Simulation summary

Compound, Space group, Theory, Result
In2ZnSiO6, "R-3, rhombohedral", r2SCAN, formation energy -2.00 eV per atom
Al4P2AsSb, "Pmm2, orthorhombic", r2SCAN, hole eff. mass (directional harmonic avg.) 0.368 m_0
Mg3Te2Se, "Immm, orthorhombic", DD-RSH-CAM+SOC, calculated bandgap 1.28 eV
Ag2RhTi, "I4/mmm, tetragonal", OFR2, density of states within about 0.2 eV of the Fermi energy 0.433 states/eV per atom; mean Fermi speed 3.922 10⁵ m/s